- aminated monoclinic HfO₂(001) with 3.8 × 10¹⁴ cm⁻² bridging NH₂ and 3.8 × 10¹⁴ cm⁻² bridging OH, surface O atom (bonded to 2 Hf, and to B of the adsorbate; 0.2 Å below the adsorbate-free surface's top heavy atom) beside intact adsorbed BCl3, adsorbed at an areal density of 0.95/nm²: r2SCAN+rVV10 (remark: the surface is metastable, as it has a lower form) shortest O–Hf bond length 2.16 angstrom, maximum O–Hf bond length 2.17 angstrom, interatomic distance of the O-B bond (substrate to adsorbate) 1.41 angstrom